Simulation summary

1. CdZnS2 (P-4m2), -1% uniaxial strain along [110]: GGA-PBE computed E_gap 1.6 eV
2. α-cristobalite silica (P41212): PBE+D3(BJ) total energy with respect to the P213 structure -14.57 meV atom⁻¹
3. Ga4S3Te3 (Immm), at 2 GPa: r²SCAN V/N 22 Å^3/atom
4. orthorhombic ordered Sn0.5Ge0.5Se (Pmn21), under biaxial strain of +2.4% in the (010) plane: LDA V/N 25 Å^3/atom